| compound | symmetry | case | functional | remark | result |
|---|---|---|---|---|---|
| beta-silicon nitride | P63/m | P at the Si position adjacent to interstitial H, μ_tot(q = +1) = 1 μB, μ_tot(q = 0) = 0 μB | r2SCAN + one-dimensional multiphonon theory with HSE06 coupling | it has rearranged away from the named sites; one charge is never the lowest (negative U); from an extrapolated curve; such values missed their lab check badly, and real capture can be far faster | direct multiphonon-emission cross section for valence-band hole capture at 300 K, q = 0 6.3e-16 cm² |
| HfO2 | Pca21 | vacancy of O, on the O site with 4 Hf neighbours at a mean 2.18 Å, net spin 1 μB at charge -1 and 0 μB at charge -2 | HSE06 + one-dimensional multiphonon theory | such values missed their lab check badly, and real capture can be far faster | electron capture cross-section σ_n at 300 K via direct multiphonon emission, defect charge q = -1 before capture 2.2e-17 cm²; electron capture cross-section σ_n at 150 K via direct multiphonon emission, defect charge q = -1 before capture 6.6e-18 cm²; electron capture cross-section σ_n at 450 K via direct multiphonon emission, defect charge q = -1 before capture 3.5e-17 cm²; direct multiphonon electron capture coefficient at 300 K for the defect in charge state -1 1.8e-10 cm³/s; E_a of the electron capture cross section around 300 K, defect initially in charge state -1 0.03 eV |
| diamond cubic silicon | Fd-3m | substitutional Ge adjacent to a monovacancy, spin magnetic moments of 0 and 1 μB in charge states 0 and -1, respectively, metastable in charge state -1 | r2SCAN + one-dimensional multiphonon theory with HSE06 coupling | the spin is unsure; the carrier changes its orbital on the way; from an extrapolated curve; such values missed their lab check badly, and real capture can be far faster | electron capture cross-section σ_n at 300 K via direct multiphonon emission, defect charge q = 0 before capture 2.4e-15 cm² |
| diamond-cubic germanium | - | substitutional Y, μ_tot(q = +1) = 0 μB, μ_tot(q = 0) = 1 μB | DD-r2SCAN + one-dimensional multiphonon theory with HSE06 coupling | it has rearranged away from the named sites; one charge is never the lowest (negative U); such values missed their lab check badly, and real capture can be far faster | direct multiphonon-emission cross section for valence-band hole capture at 300 K, q = 0 1.7e-14 cm² |
| alpha-quartz silica | - | interstitial Ir, spin magnetic moments of 2 and 1 μB in charge states +1 and 0, respectively, metastable in charge state +1 | HSE06 + one-dimensional multiphonon theory | from an extrapolated curve; such values missed their lab check badly, and real capture can be far faster | direct multiphonon-emission cross section for valence-band hole capture at 300 K, q = 0 1e-24 cm²; direct multiphonon-emission cross section for valence-band hole capture at 450 K, q = 0 3.1e-24 cm²; direct multiphonon hole capture coefficient at 300 K for the defect in charge state 0 6e-18 cm³/s |
| cubic indium phosphide | F-43m | Ir at the In position, μ_tot(q = +2) = 0 μB, μ_tot(q = +1) = 1 μB | r2SCAN + one-dimensional multiphonon theory with HSE06 coupling | such values missed their lab check badly, and real capture can be far faster | direct multiphonon-emission cross section for valence-band hole capture at 300 K, q = +1 1.9e-15 cm² |
| zinc-blende GaAs | F-43m | Ru on Ga's site, net spin 0 μB at charge +1 and 1 μB at charge 0 | HSE06 + one-dimensional multiphonon theory | other routes probably dominate; such values missed their lab check badly, and real capture can be far faster | direct multiphonon-emission cross section for valence-band hole capture at 300 K, q = 0 6e-19 cm²; direct multiphonon-emission cross section for valence-band hole capture at 150 K, q = 0 5e-21 cm²; direct multiphonon-emission cross section for valence-band hole capture at 450 K, q = 0 9.1e-18 cm²; direct multiphonon hole capture coefficient at 300 K for the defect in charge state 0 9.2e-12 cm³/s; E_a(σ_p) near 300 K, q = 0 before capture 0.18 eV |
| 4H-silicon carbide | - | interstitial O, spin magnetic moments of 1 and 0 μB in charge states -1 and -2, respectively, metastable in charge state -1 | HSE06 + one-dimensional multiphonon theory | one charge is never the lowest (negative U); the carrier changes its orbital on the way; from an extrapolated curve; near or past the s-wave limit, so it only shows fast capture; such values missed their lab check badly, and real capture can be far faster | direct multiphonon-emission cross section for valence-band hole capture at 300 K, q = -2 3.2e-13 cm²; direct multiphonon-emission cross section for valence-band hole capture at 150 K, q = -2 5.7e-13 cm²; direct multiphonon-emission cross section for valence-band hole capture at 450 K, q = -2 2.4e-13 cm²; direct multiphonon hole capture coefficient at 300 K for the defect in charge state -2 2.9e-06 cm³/s; E_a(σ_p) near 300 K, q = -2 before capture -0.02 eV |
| bixbyite indium(III) oxide | Ia-3 | Cr at the In position, 6-fold O-coordinated In site, mean distance 2.18 Å, total magnetic moment 2 μB for q = +1 and 3 μB for q = 0, metastable configuration for q = +1 | HISS + one-dimensional multiphonon theory with HSE06 coupling | the host also self-traps holes; from an extrapolated curve; near or past the s-wave limit, so it only shows fast capture; such values missed their lab check badly, and real capture can be far faster | direct multiphonon-emission cross section for valence-band hole capture at 300 K, q = 0 1.9e-14 cm² |
| InGaZnO4 | P2/m | interstitial O, with its cations ordered, net spin 1 μB at charge +1 and 0 μB at charge 0 | DD-r2SCAN + one-dimensional multiphonon theory with HSE06 coupling | other routes probably dominate; such values missed their lab check badly, and real capture can be far faster | electron capture cross-section σ_n at 300 K via direct multiphonon emission, defect charge q = +1 before capture 2e-21 cm² |
| β-Ga2O3 | C2/m | Cu on Ga's site, on the Ga site with 6 O neighbours at a mean 2.00 Å, net spin 2 μB at charge 0 and 1 μB at charge -1 | r2SCAN + one-dimensional multiphonon theory with HSE06 coupling | the host also self-traps holes; from an extrapolated curve; other routes probably dominate; such values missed their lab check badly, and real capture can be far faster | direct multiphonon-emission cross section for valence-band hole capture at 300 K, q = -1 5.6e-17 cm² |
| monoclinic zirconium dioxide | - | Li at the Zr position, μ_tot(q = 0) = 1 μB, μ_tot(q = -1) = 0 μB | HSE06 + one-dimensional multiphonon theory | such values missed their lab check badly, and real capture can be far faster | electron capture cross-section σ_n at 300 K via direct multiphonon emission, defect charge q = 0 before capture 4.7e-23 cm²; electron capture cross-section σ_n at 150 K via direct multiphonon emission, defect charge q = 0 before capture 2.6e-24 cm²; electron capture cross-section σ_n at 450 K via direct multiphonon emission, defect charge q = 0 before capture 8.9e-22 cm²; direct multiphonon electron capture coefficient at 300 K for the defect in charge state 0 3.1e-16 cm³/s; E_a of the electron capture cross section around 300 K, defect initially in charge state 0 0.16 eV |
| wurtzite gallium nitride | P63mc | As at the Ga position, μ_tot(q = +1) = 1 μB, μ_tot(q = 0) = 0 μB | DD-r2SCAN + one-dimensional multiphonon theory with HSE06 coupling | one charge is never the lowest (negative U); near or past the s-wave limit, so it only shows fast capture; such values missed their lab check badly, and real capture can be far faster | electron capture cross-section σ_n at 300 K via direct multiphonon emission, defect charge q = +1 before capture 1.7e-12 cm² |
| α-Al2O3 | R-3c | Hf on Al's site, net spin 0 μB at charge +1 and 1 μB at charge 0 | DD-r2SCAN + one-dimensional multiphonon theory with HSE06 coupling | from an extrapolated curve; such values missed their lab check badly, and real capture can be far faster | electron capture cross-section σ_n at 300 K via direct multiphonon emission, defect charge q = +1 before capture 4.2e-16 cm² |
| zinc-blende Si0.5Ge0.5 | - | Rh at the Si position, ordered compound, not a random alloy, M_tot(q = 0) = 1 μB, M_tot(q = -1) = 0 μB | HISS + one-dimensional multiphonon theory with HSE06 coupling | the same atoms are lower as another defect; from an extrapolated curve; depends on where the coupling is taken; such values missed their lab check badly, and real capture can be far faster | electron capture cross-section σ_n at 300 K via direct multiphonon emission, defect charge q = 0 before capture 5e-16 cm² |
| ordered Hf0.5Zr0.5O2 | Pc | O vacancy, O site, CN = 2 Hf + 2 Zr, ⟨d⟩ = 2.19 Å, M = 1 μB (q = -1) and 0 μB (q = -2) | DD-r2SCAN + one-dimensional multiphonon theory with HSE06 coupling | such values missed their lab check badly, and real capture can be far faster | electron capture cross-section σ_n at 300 K via direct multiphonon emission, defect charge q = -1 before capture 2.3e-16 cm² |